First-principles data

formula & case & method & remark & share of the conduction band edge on Sn [%] & spin splitting of the conduction band edge (minority minus majority) [eV] \\
\hline
InP (space group F-43m) doped with Sn to 1.2×10²¹ cm⁻³ (6.25% substitution of In) & ordered doping with neutral centers, lattice parameters constrained to undoped r2SCAN+rVV10 values, excluding spin-orbit coupling & LAK on r2SCAN geometries & not checked against measurements; its carriers are neither clearly free nor bound & 7.9 & 0.148 \\